Calculated properties

compound  symmetry  case  functional  remark  ionization potential [eV]
Zn(NH3)CO3  Pna21  (010) surface  r2SCAN+rVV10  -  6.43
(102)-oriented ordered GaSb$_{0.75}$As$_{0.25}$ surface  I-42m  -  r2SCAN meta-GGA  -  4.81
(100)-oriented SrNdCrO$_{4}$ surface  I4mm  -  r2SCAN meta-GGA  4f levels left out  2.89
Cu3Nb2O8  P-1  (01-1) surface  r2SCAN+U  -  6.57
(10-11)-oriented Ti$_{2}$SnO$_{6}$ surface  P-31m  -  r2SCAN+rVV10  -  7.67
(010)-oriented Sr$_{2}$TaN$_{3}$ surface  C2/c  -  r2SCAN+rVV10  -  2.48
(100)-oriented CsAg$_{2}$BiS$_{3}$ surface  P2$_{1}$/c  -  r2SCAN+rVV10  -  5.21
(0001)-oriented LiSbO$_{3}$ surface  R-3  -  r2SCAN meta-GGA  -  7.25
(010)-oriented Ba$_{2}$BiInS$_{5}$ surface  Cmc2$_{1}$  -  r2SCAN meta-GGA  -  5.79
(0001)-oriented BTe surface  R-3m  -  r2SCAN+rVV10  -  5.11
Ti3Sn2O10  Cmm2  (010) surface  r2SCAN meta-GGA  -  7.73
(0001)-oriented ilmenite-type MnSnO$_{3}$ surface  -  -  r2SCAN meta-GGA  -  4.54
(21-1)-oriented CaBiTaO$_{5}$ surface  P2$_{1}$/c  -  r2SCAN meta-GGA  -  6.34
MgCdSeS  Pna21  (110) surface  r2SCAN meta-GGA  -  6.46
(010)-oriented K$_{2}$ZnTe$_{2}$ surface  Ibam  -  r2SCAN+rVV10  -  4.10
Cr2TeO6  P42/mnm  (110) surface  r2SCAN+U  -  6.92
(01-12)-oriented Sc$_{2}$In$_{4}$O$_{9}$ surface  P-3c1  -  r2SCAN meta-GGA  -  6.02
(010)-oriented Al(SH)S surface  Cmc2$_{1}$  -  r2SCAN+rVV10  -  5.66
(10-10)-oriented 4H-BaMnO$_{3}$ surface  -  -  r2SCAN+U  -  4.25
SrCu2O4  P4/mnc  (100) surface  r2SCAN meta-GGA  -  6.11
(0001)-oriented Ba$_{5}$Ta$_{4}$O$_{15}$ surface  P-3m1  -  r2SCAN meta-GGA  -  4.98
(110)-oriented ScWN$_{3}$ surface  C2/c  -  r2SCAN meta-GGA  -  5.93
(001)-oriented KGdMo$_{2}$O$_{8}$ surface  P-1  -  r2SCAN meta-GGA  -  6.04
(100)-oriented PtAsS surface  P2$_{1}$3  -  r2SCAN meta-GGA  -  5.28
(0001)-oriented MgZrO$_{3}$ surface  R-3  -  r2SCAN meta-GGA  -  6.12
InSiTe3  P-31m  (0001) surface  r2SCAN meta-GGA  -  5.46
(001)-oriented Sr$_{3}$Zr$_{2}$O$_{7}$ surface  I4/mmm  -  r2SCAN meta-GGA  -  4.53
Ag2BeSnSe4  I-42m  (001) surface  r2SCAN+rVV10  -  4.87
(100)-oriented HgInGaS$_{4}$ surface  I-4  -  r2SCAN meta-GGA  -  6.59
ReTeSe  P-1  (001) surface  r2SCAN meta-GGA  -  5.04
(11-20)-oriented CdInPS surface  R3m  -  r2SCAN+rVV10  -  5.78
(11-20)-oriented ordered Mg$_{0.5}$Hg$_{0.5}$Se$_{0.5}$S$_{0.5}$ surface  P3m1  -  r2SCAN+rVV10  -  5.73